Simulation summary

With r²SCAN with HSE06 band edges, we obtain for Mn on the Mg site (Mn_Mg) in magnesium sulfide [F-43m] (defect formation energy minimized over growth conditions) a formation energy with Fermi level in mid gap of 0.26 eV.
Calculations on Nb on the Ti site (Nb_Ti) in Ti3O3N2 [Cmcm] (Wyckoff position 8f (0, 0.14, 0.55), chemical potentials set by the host's decomposition products) with r²SCAN with HSE06 band edges (remark: further charges may be stable) yield a formation energy with Fermi level in mid gap of -0.49 eV.
With r²SCAN with HSE06 band edges, we obtain for La on Ba's site in Ba2InNbO6 [Fm-3m] (in the growth that favours it most) (remark: further charges may be stable) a formation energy with Fermi level in mid gap of -0.07 eV.
Calculations on a Nb vacancy (V_Nb) in B-niobium pentoxide (defect formation energy minimized over growth conditions) with r²SCAN with HSE06 band edges yield a formation energy with Fermi level in mid gap of 6.07 eV.
Calculations on interstitial H in Ba3CdTa2O9 [P-3m1] (in the growth that favours it most) with r²SCAN with HSE06 band edges yield a formation energy with Fermi level in mid gap of 0.74 eV.
With r²SCAN with HSE06 band edges, we obtain for Nb on the W site (Nb_W) in orthorhombic yttrium tungstate (Wyckoff 8d, x = 0.14, y = 0.11, z = 0.38, optimal growth conditions for forming this defect) a formation energy with Fermi level in mid gap of 1.77 eV.
Calculations on Nb on the Zr site (Nb_Zr) in Zr2ON2 [P1] (Wyck. 1a, frac. coords. 0.0 0.49 0.51, most defect-favoring growth limit) with r²SCAN with HSE06 band edges (remark: further charges may be stable) yield a formation energy with Fermi level in mid gap of -0.16 eV.
With r²SCAN with HSE06 band edges, we obtain for interstitial Ta in TaVO5 [P21/c] (in the growth that favours it most) (remark: further charges may be stable) a formation energy with Fermi level in mid gap of -2.05 eV.
With r²SCAN with HSE06 band edges, we obtain for Sb on Ge's site in GeSi3O8 [P3221] (in the growth that favours it most) a formation energy with Fermi level in mid gap of 1.93 eV.
Calculations on Mn on Hf's site in CuScHfSe4 [Imma] (in the growth that favours it most) with r²SCAN with HSE06 band edges yield a formation energy with Fermi level in mid gap of 0.45 eV.
Calculations on Mn on the Cu site (Mn_Cu) in CuTiPSe5 [P-1] (most favourable growth environment for this defect, position 2i, (x, y, z) = (0.45, 0.73, 0.86)) with r²SCAN+rVV10 with HSE06 band edges (remark: further charges may be stable) yield a formation energy with Fermi level in mid gap of 1.22 eV.
Calculations on Co on Al's site in BaAl4O7 [Pmn21] (site 4b at 0.25 0.18 0.47, in the growth that favours it most) with r²SCAN with HSE06 band edges yield a formation energy with Fermi level in mid gap of 0.71 eV.